Computed values

Crystal & Space group & System & Theory & Remark & Result \\
\hline
cubic Al$_{4}$BaHf & F$\bar{4}$3m & +2% biaxial strain in the (111) plane, other dimensions held & MACE-MPA-0 (machine-learned potential) & - & E$_{strained}$ − E$_{unstrained}$ 8.511 meV atom⁻¹; average in-plane stress (tensile positive) 3.074 GPa \\
h-BN & P6$_{3}$/mmc & +2% uniaxial strain along [0001] & optB88-vdW & - & E$_{strained}$ − E$_{unstrained}$ 0.581 meV atom⁻¹; uniaxial tensile stress (negative in compression) 0.898 GPa \\
ferruccite (BF$_{4}$Na) & - & +1% biaxial strain in the (100) plane, other dimensions held & PBEsol & - & E$_{strained}$ − E$_{unstrained}$ 0.189 meV atom⁻¹; average in-plane stress (tensile positive) 0.577 GPa \\
chalcopyrite AgInSe$_{2}$ & - & +2% biaxial strain in the (001) plane, other dimensions held & PBEsol & - & E$_{strained}$ − E$_{unstrained}$ 7.392 meV atom⁻¹; average in-plane stress (tensile positive) 2.071 GPa \\
Cd4Se3S & P-43m & +1% biaxial strain in the (001) plane & Stillinger-Weber (force field) & - & E$_{strained}$ − E$_{unstrained}$ 1.638 meV atom⁻¹; average in-plane stress (tensile positive) 0.956 GPa \\
HfO2 & P42/nmc & -2.4% biaxial strain in the (100) plane & PBEsol & - & E$_{strained}$ − E$_{unstrained}$ 13.93 meV atom⁻¹; average in-plane stress (tensile positive) -8.707 GPa \\
cubic perovskite BaO$_{3}$Zr & - & -1% biaxial strain in the (110) plane & rigid-ion Morse (force field) & - & E$_{strained}$ − E$_{unstrained}$ 3.251 meV atom⁻¹; average in-plane stress (tensile positive) -3.586 GPa \\
tetragonal O$_{6}$SnSr$_{2}$Ti & P4/m & -2.25% biaxial strain in the (110) plane, other dimensions held & rigid-ion Morse (force field) & doubtful & E$_{strained}$ − E$_{unstrained}$ 16.37 meV atom⁻¹; average in-plane stress (tensile positive) -9.732 GPa \\
trigonal Mo$_{2}$SSe$_{3}$ & P$\bar{3}$m1 & +0.8% biaxial strain in the (0001) plane & GFN1-xTB (tight binding) & doubtful: it relaxed to a cell whose proportions differ from the given one's by over 8% & E$_{strained}$ − E$_{unstrained}$ 1.276 meV atom⁻¹; average in-plane stress (tensile positive) 1.284 GPa \\
rhombohedral C$_{2}$MoTa & R$\bar{3}$m & +3.6% biaxial strain in the (10-10) plane & r2SCAN & doubtful: it includes the strain energy of another functional's geometry & E$_{strained}$ − E$_{unstrained}$ 36.87 meV atom⁻¹ \\
orthorhombic NbW$_{6}$ & Fmmm & -3% uniaxial strain along [100] & PBEsol & - & E$_{strained}$ − E$_{unstrained}$ 20.13 meV atom⁻¹; uniaxial tensile stress (negative in compression) -13.54 GPa \\
NiZn5O6 & P3m1 & -2% biaxial strain in the (0001) plane & CHGNet 0.3.0 (machine-learned potential) & - & E$_{strained}$ − E$_{unstrained}$ 5.031 meV atom⁻¹; average in-plane stress (tensile positive) -3.253 GPa \\
half-Heusler LiMgP & - & +0.5% uniaxial strain along [110] & PBEsol & - & E$_{strained}$ − E$_{unstrained}$ 0.121 meV atom⁻¹; uniaxial tensile stress (negative in compression) 0.514 GPa \\
orthorhombic GePd$_{2}$Sn & Pmn2$_{1}$ & -2% uniaxial strain along [100] & PET-OMat-S (machine-learned potential) & - & E$_{strained}$ − E$_{unstrained}$ 0.898 meV atom⁻¹; uniaxial tensile stress (negative in compression) -0.791 GPa \\
rhombohedral CdSeTeZn & R3m & -2.4% biaxial strain in the (10-10) plane & LDA & - & E$_{strained}$ − E$_{unstrained}$ 8.522 meV atom⁻¹; average in-plane stress (tensile positive) -2.103 GPa \\
orthorhombic CdSSeZn & Pmm2 & -3% biaxial strain in the (001) plane, other dimensions held & r2SCAN & - & E$_{strained}$ − E$_{unstrained}$ 19.03 meV atom⁻¹; average in-plane stress (tensile positive) -4.540 GPa \\